DFT results

Calculations on tetragonal Cl4InK in I-4, tetragonal with MS2 yield a directionally averaged hole effective mass (harmonic mean) of 1.534 m_0.
Calculations on triclinic AlAs4Ga3Mg4O4 in P1, triclinic with DFT-HSE06 yield a directionally averaged hole effective mass (harmonic mean) of 1.677 m_0 and an alloy formation enthalpy from the Pca21 parent compounds MgGaAsO and MgAlAsO of 0.381 meV atom⁻¹.
With DFT-PBEsol, we obtain for rhombohedral AlBPSb in R3m, rhombohedral a directionally averaged hole effective mass (harmonic mean) of 0.248 m_0, a Voigt–Reuss–Hill shear modulus of 58.27 GPa, a Young's modulus E in the Hill approximation of 143.9 GPa, a C11 of 179.0 GPa and a C12 of 46.63 GPa.
With DFT-HSE06, we obtain for trigonal C5Si4Zr in P3m1, trigonal (remark: doubtful) a directionally averaged hole effective mass (harmonic mean) of 0.659 m_0.
Calculations on tetragonal ordered In0.8Ga0.2N in I-4, tetragonal with TASK yield a directionally averaged hole effective mass (harmonic mean) of 0.183 m_0.
Calculations on trigonal Mg3SSe2 in P3m1, trigonal with WC yield a directionally averaged hole effective mass (harmonic mean) of 0.823 m_0.
With r2SCAN+rVV10, we obtain for tetragonal P4SnTl2Zn in I-42m, tetragonal (remark: doubtful: the gap is so narrow that the bands may be inverted) a directionally averaged hole effective mass (harmonic mean) of 0.047 m_0.
With TASK, we obtain for tetragonal BaBr4I4Sr3 in I4mm, tetragonal (remark: doubtful) a directionally averaged hole effective mass (harmonic mean) of 1.322 m_0.
With DFT (LDA), we obtain for orthorhombic BrCs4H3 in Pmmm, orthorhombic (remark: doubtful) a directionally averaged hole effective mass (harmonic mean) of 0.705 m_0.
With DFT-PBEsol, we obtain for tetragonal BeCdGeO4 in I-4, tetragonal a directionally averaged hole effective mass (harmonic mean) of 2.132 m_0, a Voigt–Reuss–Hill shear modulus of 45.63 GPa, a Young's modulus E in the Hill approximation of 119.2 GPa, a C11 of 185.7 GPa, a C12 of 94.99 GPa and a C13 of 79.36 GPa.
With DFT-PBEsol, we obtain for orthorhombic AuCsPbTe2 in Cmme, orthorhombic (remark: doubtful: the gap is so narrow that the bands may be inverted) a directionally averaged hole effective mass (harmonic mean) of 0.528 m_0.
Calculations on RbKZn2Sb2 in P-3m1 with DFT-r2SCAN yield a directionally averaged hole effective mass (harmonic mean) of 0.123 m_0.
With SCAN+rVV10, we obtain for rhombohedral AuBrCs2 in R3m, rhombohedral (remark: doubtful) a directionally averaged hole effective mass (harmonic mean) of 6.801 m_0.
Calculations on monoclinic BeP2Sb2Si2Zn in C2, monoclinic with DFT-r2SCAN yield a directionally averaged hole effective mass (harmonic mean) of 0.206 m_0, a Voigt–Reuss–Hill shear modulus of 49.66 GPa, a Young's modulus E in the Hill approximation of 121.8 GPa, a maximum zone-centre vibrational frequency of the computational cell of 502.1 cm⁻¹, an alloy formation enthalpy from the I-4 parent compounds BeZnSi2P4 and BeZnSi2Sb4 of 84.07 meV atom⁻¹ and a Poisson's ratio from the Hill-averaged bulk and shear moduli of 0.226.
Calculations on monoclinic S2SeTe2Zn5 in Cm, monoclinic with AM05 (remark: doubtful) yield a directionally averaged hole effective mass (harmonic mean) of 0.240 m_0.
Calculations on tetragonal Cs2HgPbSe4 in I-4, tetragonal with DFT-PBEsol yield a directionally averaged hole effective mass (harmonic mean) of 0.458 m_0.
With rev-vdW-DF2, we obtain for rhombohedral Pb8S3SeTe4 in R-3m, rhombohedral a directionally averaged hole effective mass (harmonic mean) of 0.120 m_0.
Calculations on orthorhombic CdMg2O8Sn2Zn in Imm2, orthorhombic with DFT-PBEsol (remark: doubtful) yield a directionally averaged hole effective mass (harmonic mean) of 1.882 m_0.
Calculations on rhombohedral BCd2Cl2O3Rb in R32, rhombohedral with GAM yield a directionally averaged hole effective mass (harmonic mean) of 2.292 m_0.
With DFT-r2SCAN, we obtain for orthorhombic Au2K2MgSe4Zn in C222, orthorhombic a directionally averaged hole effective mass (harmonic mean) of 0.463 m_0 and a maximum zone-centre vibrational frequency of the computational cell of 299.8 cm⁻¹.
Calculations on rhombohedral AgBa2P in R3m, rhombohedral with DFT-r2SCAN (remark: doubtful) yield a directionally averaged hole effective mass (harmonic mean) of 1.079 m_0.
Calculations on SrPb2O2Br2 in C2/m with DFT (LDA) (remark: doubtful) yield a directionally averaged hole effective mass (harmonic mean) of 2.679 m_0.
Calculations on Al3InP2Sb2 in Cm with DFT-r2SCAN (remark: doubtful) yield a directionally averaged hole effective mass (harmonic mean) of 0.365 m_0.
Calculations on orthorhombic GaH4InRb2 in Amm2, orthorhombic with DFT-PBEsol (remark: doubtful) yield a directionally averaged hole effective mass (harmonic mean) of 0.261 m_0.
Calculations on orthorhombic InLiSSe in I212121, orthorhombic with rev-vdW-DF2 yield a directionally averaged hole effective mass (harmonic mean) of 0.482 m_0.
With TM, we obtain for rhombohedral O6Pb3Sn in R-3, rhombohedral a directionally averaged hole effective mass (harmonic mean) of 1.299 m_0.
Calculations on tetragonal AgAlAuGaSe4 in I-4, tetragonal with HISS+SOC yield a directionally averaged hole effective mass (harmonic mean) of 0.354 m_0.
Calculations on tetragonal NaRbSe in P4/nmm, tetragonal with DFT-r2SCAN (remark: doubtful) yield a directionally averaged hole effective mass (harmonic mean) of 1.505 m_0.
With r2SCAN+rVV10, we obtain for monoclinic BiO4Sc in C2/c, monoclinic a directionally averaged hole effective mass (harmonic mean) of 3.000 m_0.
Calculations on tetragonal K2MgSiTe4 in I-4, tetragonal with DFT-HSE06 (remark: doubtful) yield a directionally averaged hole effective mass (harmonic mean) of 0.961 m_0.
Calculations on cubic LiNaO4Se in F-43m, cubic with WC (remark: doubtful) yield a directionally averaged hole effective mass (harmonic mean) of 2.426 m_0.
Calculations on AlVO4 in P2/c with AM05 (remark: doubtful) yield a directionally averaged hole effective mass (harmonic mean) of 0.998 m_0.